Formula; Space group; Functional; Bulk modulus B [GPa]
SrZn2P; I-4m2, tetragonal; PET-OMat-S (machine-learned potential); 50